1. Al5IrNi3Ru (space group #2), P-1 order with 67% unlike pairs: BEEF-vdW (remark: doubtful: it includes the strain energy of another functional's geometry) enthalpy of formation -0.55 eV per atom
2. FePd4Zn (space group #123), +2.4% shear strain between [110] and [001]: DFT-r2SCAN (remark: not the ground state) net magnetic moment μ 0.00 μB per atom
3. HfIr4TiZn2 (space group #119): PET-OMat-S (machine-learned potential) G_Hill 66.53 GPa, E_VRH 180.4 GPa, maximum phonon frequency at Γ (simulation cell) 294.2 cm⁻¹, ΔE relative to the P4/mmm ordered structure (100% unlike pairs) 52.44 meV per atom, VRH Poisson's ratio 0.356, polycrystalline longitudinal sound velocity 4.388 km/s
4. CsAlAsH (space group P3m1), +2.4% biaxial strain in the (0001) plane, other dimensions held: DFT-r2SCAN calculated Eg 2.01 eV
5. LiSn2Cl5 (space group P1), +3% biaxial strain in the (001) plane: DFT-PBEsol maximum first-shell bond length around chlorine 3.151 angstrom
6. Al3In9O2 (space group #164): DFT-r2SCAN density of states within about 0.4 eV of the Fermi energy 0.360 states/eV per atom
7. Co6NiPd (space group #25): DFT-r2SCAN density of states within about 0.2 eV of the Fermi energy 0.799 states/eV per atom, spin polarisation in the vicinity of the Fermi level -66.00 %, largest local spin magnetic moment μ_spin 1.907 μ_B
8. Cd2SnO4 (space group C2/m): MACE-MPA-0 (machine-learned potential) lowest q = 0 optical phonon frequency ν_opt (minus sign if imaginary) 68.50 cm⁻¹